DFT results

| Crystal | Space group | System | Functional | Remark | Result |
|---|---|---|---|---|---|
| intermetallic Y₂Co₈GaAl | Cmmm | - | GGA-PBEsol | - | formation energy per atom -0.24 eV atom⁻¹ |
| titanium tungsten nitride TiWN₂ | R-3m | - | GGA-PBE | - | formation energy per atom -0.81 eV atom⁻¹ |
| lithium tantalum oxide Li₅TaO₅ | C2/m | -0.75% uniaxial deformation along [100] | GGA-PBE | - | total energy per atom referenced to zero strain 0.252 meV per atom; axial stress under uniaxial loading (tensile positive) -1.090 GPa |
| MnPO₃ | C2/m | - | LDA+U | - | largest single-site spin moment (m_max) 4.475 μ_B |
| cesium lead sulfide Cs₂PbS₃ | Cmcm | - | RPBE | doubtful | directional harmonic mean hole mass ⟨1/mh*⟩⁻¹ 0.813 m_0 |
| cesium nickel cadmium oxide Cs₆NiCdO₂ | P-6m2 | -1% (10-10) biaxial strain | GGA-PBE | - | largest single-site spin moment (m_max) 0.760 μ_B; average in-plane normal stress (+ tensile, − compressive) -0.136 GPa |
| magnesium sulfide MgS | P6₃mc | - | PBE0@PBE | - | calculated smallest valence-to-conduction band gap at the same k-point 5.083 eV |
| La2FeAlO6 | R-3 | - | HSE | doubtful: the step to a band edge, which was taken from another method's bands, may not hold here | calculated band-gap energy 3.44 eV |